Calculated properties

monoclinic InSb3Se6 (No. 8), neutral missing Se atom (site 6 of 6), 30-site supercell; PBE+D3(BJ); mean outward shift of the defect site's first shell of neighbours -0.084 Å; largest shift of a host atom 0.369 Å
vacancy-ordered double perovskite Rb2PdCl6 (Fm-3m); DFT-PBEsol; electron effective mass 0.68 electron masses
WSi2, (110) film, about 9 Å thick; DFT (LDA); density of states within about 0.2 eV of the Fermi level 0.494 states/eV per atom
rhombohedral Al6Ni(11-20) surface (No. 166), 5.6 Å thick film; DFT-r2SCAN; work function 4.27 eV
tetragonal ordered Hf0.5Zr0.5Ge0.5Si0.5O4 (No. 82); SevenNet-l3i5+D3(BJ) (machine-learned potential); volume 10.2 Å³ per atom
CrSnTe3, two-dimensional structure; DFT-HSE06; largest spin moment on one atom 3.258 μB
monoclinic PtS4Sn (No. 10), Te on the S site (next to 1 Pt and 2 Sn), site fraction 1/16; PBE+D3(BJ); lattice constant a 5.395 Å; lattice constant b 3.650 Å; lattice constant c 6.294 Å; mean distance from the doped site to its 3 nearest neighbours 2.800 Å; change in volume per atom 2.828 %
aluminium arsenide(110) surface, 10.1 Å thick film; rSCAN; electron affinity 4.50 eV; vs measured: AlAs (F-43m): electron affinity 3.5 eV (approximate value)
tetragonal GeNiPd (No. 129); DFT-PBE; density of states within about 0.4 eV of the Fermi level 0.230 states/eV per atom
baddeleyite-type NOTa, neutral O interstitial, 24-site supercell; DFT-PBE; computed widest gap near the Fermi level 1.646 eV; computed gap between filled and empty levels 1.646 eV; vs measured: undoped NOTa (P21/c): band gap 2.5 eV
HfTiGeSi3 (C2); PET-OMat-S (machine-learned potential); formation energy -0.45 eV per atom
alpha-GeSe (Pnma), sheet, 2 layers; DFT (LDA) (remark: doubtful); cleavage energy 0.42 J/m²
orthorhombic CNTa2(100) surface (No. 44), 7.4 Å thick film; r²SCAN+SOC (remark: doubtful: it includes the strain energy of another functional's geometry); surface energy 3.02 J/m²
C54 titanium disilicide(001) surface, 4.2 Å thick film; DFT (LDA); density of states within about 0.2 eV of the Fermi level 0.789 states/eV per atom
CdGeSe2 (R3m), sheet, 1 layer; HSE06@PBE (remark: doubtful); ionization energy 6.38 eV
cobalt metal, (001) thin film, about 10 Å thick, with platinum in place of the outermost cobalt; DFT (LDA); work function 5.93 eV